ωB97M-V//ωB97X-D3(BJ) predicts that the Au⁺ + CO + 2e⁻ product channel in the electron ionization of gas-phase Au(CO) (remark: not checked against measurements; unsure, as CCSD(T) disagrees) has a thermodynamic threshold energy at 0 K of 9.35 eV. ωB97M-V//ωB97X-D3(BJ) gives the gas-phase dissociative electron attachment e⁻ + LuO → Lu + O⁻ (remark: not checked against measurements; includes a large, rough spin-orbit shift; an atom's spin-orbit lowering may be too small) a thermodynamic threshold energy at 0 K of 5.03 eV. PBE0-D3(BJ)//ωB97X-D3(BJ) predicts that the gas-phase dissociative ionization e⁻ + CH2FCH=CH2 → allyl⁺ + F + 2 e⁻ (parent molecule: 3-fluoropropene, allyl: allyl radical) has a thermodynamic threshold energy at 0 K of 12.19 eV. PBE0-D3(BJ)//ωB97X-D3(BJ) predicts that the dipolar dissociation (DD) channel e⁻ + MoO$_{2}$F → F⁻ + [MoO$_{2}$]⁺ + e⁻ (gas phase) (remark: not checked against measurements) has a thermodynamic threshold energy at 0 K of 11.21 eV. PBE0-D3(BJ)//ωB97X-D3(BJ) predicts that the gas-phase DEA reaction SiCl$_{3}$Br + e⁻ → SiCl$_{3}$ + Br⁻ (remark: not checked against measurements) has a thermodynamic threshold energy at 0 K of 0.57 eV. PBE0-D3(BJ)//ωB97X-D3(BJ) predicts that fragmentation of a free Ga(SiH$_{3}$) molecule into Ga⁺ + SiH$_{3}$⁻ by inelastic electron scattering (remark: not checked against measurements) has a thermodynamic threshold energy at 0 K of 6.96 eV. r²SCAN-D4//ωB97X-D3(BJ) gives the gas-phase dissociative electron attachment e⁻ + AlCl2(PH3) → AlCl(PH3)⁻ + Cl (remark: not checked against measurements) a thermodynamic threshold energy at 0 K of 3.27 eV. PBE0-D3(BJ)//ωB97X-D3(BJ) gives the gas-phase DEA reaction SnF$_{2}$I + e⁻ → SnF$_{2}$ + I⁻ (remark: not checked against measurements) a thermodynamic threshold energy at 0 K of -2.30 eV. B2GP-PLYP-D3(BJ)//ωB97X-D3(BJ) predicts that the gas-phase dissociative ionization e⁻ + La(OMe)3 → La(OMe)2⁺ + OCH3 + 2 e⁻ (remark: not checked against measurements) has a thermodynamic threshold energy at 0 K of 9.41 eV. ωB97M-V//ωB97X-D3(BJ) gives the gas-phase dissociative electron attachment e⁻ + SiMe3(NiPr2) → SiMe3⁻ + NiPr2 (remark: not checked against measurements) a thermodynamic threshold energy at 0 K of 3.11 eV. B2GP-PLYP-D3(BJ)//ωB97X-D3(BJ) predicts that gas-phase AlH$_{3}$⁺ production via e⁻ + AlH$_{3}$(CO) → AlH$_{3}$⁺ + CO + 2e⁻ (remark: not checked against measurements) has a thermodynamic threshold energy at 0 K of 10.74 eV. B2GP-PLYP-D3(BJ)//ωB97X-D3(BJ) predicts that the gas-phase dissociative electron attachment e⁻ + RuCp → Ru⁻ + Cp (remark: not checked against measurements; an atom's spin-orbit lowering may be too small) has a thermodynamic threshold energy at 0 K of 2.57 eV. B2GP-PLYP-D3(BJ)//ωB97X-D3(BJ) gives electron attachment to an isolated Al(GeH3)Cl2 molecule with dissociation into neutral AlCl2 and the GeH3⁻ anion (remark: not checked against measurements) a thermodynamic threshold energy at 0 K of 1.44 eV. ωB97M-V//ωB97X-D3(BJ) gives dissociative electron attachment to gas-phase CH$_{2}$FCH$_{2}$F giving CH$_{2}$FCHF⁻ (a weakly bound complex of fragments) + H (parent molecule: 1,2-difluoroethane) (remark: not checked against measurements) a thermodynamic threshold energy at 0 K of 2.08 eV. r²SCAN-D4//ωB97X-D3(BJ) gives the gas-phase dissociative ionization e⁻ + Si(NCO)3 → Si(NCO)2 + NCO⁺ + 2 e⁻ (remark: not checked against measurements) a thermodynamic threshold energy at 0 K of 15.19 eV. ωB97M-V//ωB97X-D3(BJ) gives the gas-phase DEA reaction Te(SiH$_{3}$)Cl + e⁻ → Te(SiH$_{3}$) + Cl⁻ (remark: not checked against measurements) a thermodynamic threshold energy at 0 K of -1.10 eV. CCSD(T)//ωB97X-D3(BJ) predicts that OH⁻ formation from gaseous BCl(OH) by electron-induced ion-pair dissociation, leaving BCl⁺ (remark: not checked against measurements) has a thermodynamic threshold energy at 0 K of 12.69 eV. B2GP-PLYP-D3(BJ)//ωB97X-D3(BJ) predicts that the gas-phase ion-pair formation e⁻ + SbH2(SMe) → SbH2⁺ + SMe⁻ + e⁻ (remark: not checked against measurements) has a thermodynamic threshold energy at 0 K of 9.23 eV. B2GP-PLYP-D3(BJ)//ωB97X-D3(BJ) gives the gas-phase dissociative ionization e⁻ + BClBr → BCl + Br⁺ + 2 e⁻ (remark: not checked against measurements) a thermodynamic threshold energy at 0 K of 14.43 eV. ωB97M-V//ωB97X-D3(BJ) gives the gas-phase dissociative electron attachment e⁻ + RuBr2(CO)4 → RuBr(CO)4 + Br⁻ (remark: not checked against measurements) a thermodynamic threshold energy at 0 K of -0.57 eV. ωB97M-V//ωB97X-D3(BJ) gives the gas-phase electron–SbS$_{2}$ collision process yielding the SbS⁺ fragment ion, a neutral S atom and 2 free electrons (remark: not checked against measurements) a thermodynamic threshold energy at 0 K of 10.08 eV. PBE0-D3(BJ)//ωB97X-D3(BJ) predicts that the gas-phase dissociative ionization e⁻ + LaFCl2 → LaFCl + Cl⁺ + 2 e⁻ (remark: not checked against measurements) has a thermodynamic threshold energy at 0 K of 18.23 eV. r²SCAN-D4//ωB97X-D3(BJ) predicts that the gas-phase DEA reaction SeI$_{2}$ + e⁻ → SeI + I⁻ (remark: not checked against measurements) has a thermodynamic threshold energy at 0 K of -1.49 eV. PBE0-D3(BJ)//ωB97X-D3(BJ) gives the gas-phase dissociative ionization e⁻ + SbPhCl2 → SbPhCl + Cl⁺ + 2 e⁻ (remark: not checked against measurements) a thermodynamic threshold energy at 0 K of 16.33 eV.